First-principles data

titanium orthosilicate (Pmn21, orthorhombic), (100) slab, 4.2 Å film | GGA-PBEsol | ionization potential 6.60 eV
TiIrSi2 (Pmc21, orthorhombic), (010) slab, 9.3 Å film | optB88-vdW (remark: doubtful: it includes the strain energy of another functional's geometry) | specific surface energy 1.69 J/m^2
rocksalt magnesium oxide, (001) slab, 10.5 Å film | PW91 | ionization potential 5.28 eV; vs experiment: MgO (Fm-3m): ionisation energy = 9.1 eV (UPS)
Zr2CN (R-3m, rhombohedral) | GGA-PBE | formation energy per atom -1.40 eV/atom
half-Heusler MnAuSb, Co-for-Mn substitution, 25% Co | GGA-PBEsol (remark: not the ground state) | density of electronic states g(E) within roughly 0.4 eV on either side of the Fermi level 0.774 states/eV per atom | spin polarization around the Fermi energy -61.83 % | net μ_spin per cell 15.31 μ_B | maximum site-projected spin moment 4.058 μ_B
InAlGaN3 (Cc, monoclinic) | GGA-PBEsol | hole effective mass m_h* harmonically averaged over directions 0.452 m_0 | Hill shear modulus 89.84 GPa | modulus of elasticity (Hill average) 230.0 GPa | highest zone-center phonon frequency of the computed cell 690.8 cm^-1 | E_mix (ref. InAl2N3 and InGa2N3, both Cmc21) 1.476 meV atom⁻¹ | ν_H 0.280
ordered SrHf0.5Ti0.5O3 (I4/m, tetragonal), (100) slab, 11.3 Å film | GGA-PBE | ionization potential 6.10 eV
Ge2Sc2Se5 (P-3m1, trigonal), two-dimensional crystal, 1 layer | rev-vdW-DF2 | mean nearest-neighbor separation 2.717 Å | thickness d from the bottommost to the topmost atom 12.82 Å | cell parameter a 3.912 Å
cubic cadmium selenide (F-43m, cubic), (110) slab, 4.3 Å film | HSE06@PBE | calculated E_g (direct) 2.693 eV; vs experiment: bulk CdSe (sphalerite, F-43m): band gap = 1.7 eV (300 K, direct)
magnesium germanium nitride (P3m1, trigonal), Fe-for-Ge substitution, under +2% of biaxial strain in the (0001) plane (on the ordered crystal's own axes), 1 in 9 | GGA-PBEsol | net μ_spin per cell 4.001 μ_B | maximum site-projected spin moment 2.847 μ_B
beta-AlGaO3 (C2/m, monoclinic), (100) slab, 5.9 Å film | GGA-PBE | mean nearest-neighbor separation 1.855 Å | geometric slab thickness excluding atomic radii 4.063 Å | minimum atomic pair distance r_min 1.832 Å
BaCd11 (I41/amd, tetragonal), Ag-for-Cd substitution (site 2 of 3), 1 in 22 | r²SCAN | substitution energy E_sub 0.07 eV